Computed values

| Formula | Space group | Case | Functional | Remark | Result | measured |
|---|---|---|---|---|---|---|
| Ca<sub>2</sub>Mn<sub>3</sub>O<sub>8</sub> | #12 | - | DFT (r2SCAN) | - | lowest optical vibration at Γ 193 cm⁻¹ | - |
| Li<sub>3</sub>Ta<sub>12</sub>O<sub>31</sub> | #6 | - | DFT (r2SCAN) | - | net moment 0.00 μB/atom | - |
| SrMg<sub>6</sub>In<sub>4</sub> | #187 | - | r2SCAN+rVV10 | - | calculated band gap 0.00 eV | - |
| HfCuGeAs | #129 | - | r2SCAN+rVV10 | - | elongation of the equilibrium shape 1.02; flatness of the equilibrium shape 1; share of the equilibrium shape on its main form of face 37 %; mean surface energy of the equilibrium shape 1.515 J/m²; formation energy of a 5 nm particle -0.391 eV per atom; sphericity of the equilibrium shape 0.95 | - |
| AgIn<sub>4</sub>AlSe<sub>8</sub> | #111 | - | r2SCAN+rVV10 | - | density 5.25 g/cm³; energy above competing phases 10 meV/atom; cohesive energy 3.46 eV/atom | - |
| AlAsO<sub>3</sub> | #148 | - | hybrid DFT (HSE06) | - | volume 14.5 Å³/atom | - |
| MnAl2O4 spinel | Fd-3m | - | DFT (r2SCAN) | - | density 4.17 g/cm³; energy above competing phases -24 meV/atom; cohesive energy 6.04 eV/atom | density 4.04 g/cm³ (galaxite, natural mineral) |
| Ag<sub>2</sub>Te<sub>2</sub>Se | #166 | (111) slab | r2SCAN+rVV10 | - | surface energy 0.41 J/m2 | - |
| AlB2-type ZrB<sub>2</sub> | #191 | hydrogen in an interstitial position (H<sub>i</sub>) | DFT (r2SCAN) | - | change of the cell's net moment with one H atom added 0.00 μB | - |
| Ba<sub>16</sub>PrSc<sub>7</sub>Mo<sub>8</sub>O<sub>48</sub> | #69 | - | r2SCAN+U | 4f moments left out; the magnetic order is undecided | net moment 0.05 μB/atom | - |
| HoIr | #221 | - | revTPSS | 4f moments left out | net moment 0.00 μB/atom | - |
| CoB<sub>12</sub>S<sub>11</sub>O<sub>54</sub> | #1 | - | hybrid DFT (HSE06) | - | calculated band gap 2.49 eV | - |
| La<sub>3</sub>In<sub>4</sub>Ge | #140 | (100) slab | r2SCAN+rVV10 | - | surface energy 1.06 J/m2 | - |
| PrAsO<sub>3</sub> | #11 | - | G₀W₀@r2SCAN | 4f levels left out | calculated band gap by G0W0 4.71 eV | - |
| CuPt-ordered GaAlAs<sub>2</sub> | - | - | an optimally tuned hybrid with spin-orbit coupling | - | calculated band gap 1.82 eV | - |
| Pt<sub>2</sub>SnSb<sub>2</sub>Te | #4 | - | DFT (r2SCAN) | - | density 10.48 g/cm³; energy above competing phases 90 meV/atom; cohesive energy 4.12 eV/atom; states at Fermi level 0.30 per eV per atom | - |
| HfTiNbC<sub>3</sub> | #44 | (010) slab | DFT (r2SCAN) | - | work function 3.73 eV | - |
| LiNpSb<sub>2</sub> | #129 | - | r2SCAN+rVV10 | - | largest atomic moment 3.82 μB; magnetisation 0.00 T; size of the spin polarisation at Fermi level 0.00 %; lead of parallel spins over the best other order -154 meV per magnetic atom | - |
| Ag₂HgSnTe₄(1 0 5) | I4̄2m, no. 121 | - | r2SCAN+rVV10 | - | surface energy 0.40 J/m2 | - |
| Ca11Al14O32 | C2 | - | hybrid DFT (HSE06) | - | calculated band gap 4.90 eV | - |
| CaRuO4 | P-1 | neutral O vacancy | DFT (r2SCAN) | - | change of the net moment by a vacancy 0.00 μB | - |
| Mn<sub>3</sub>Co<sub>4</sub>Ga | #229 | - | DFT (r2SCAN) | - | mean energy of a set of vacancies 1.63 eV | - |
| Cs<sub>2</sub>TiTe<sub>3</sub>O<sub>12</sub> | #166 | - | DD-RSH-CAM with spin-orbit coupling | - | calculated excess of the least direct gap over the band gap by DD-RSH-CAM 0.31 eV | - |
| Ti<sub>3</sub>ZnN | #63 | - | DFT (r2SCAN) | - | elongation of the equilibrium shape 1.04; flatness of the equilibrium shape 1.17; share of the equilibrium shape on its main form of face 29.5 %; mean surface energy of the equilibrium shape 2.17 J/m²; formation energy of a 5 nm particle -0.772 eV per atom; sphericity of the equilibrium shape 0.94 | - |